ordered Sc₀.₅Ga₀.₅N (C2/m, #12) / PBE / volume 10.8 Å³/atom
ordered W₀.₈₇₅Mo₀.₁₂₅ (P4̄m2, #115), [001] axis strained uniaxially by -0.8% / r2SCAN / density of states within about 0.2 eV of the Fermi level 0.300 states/eV per atom
Pb₃S₂Se (P2/m, #10) / PET-OMat-S (machine-learned potential) (remark: without LO-TO splitting) / top optical phonon 204 cm-1
CuAu-ordered GaP₀.₅As₀.₅ / PBE / volume 22.4 Å³/atom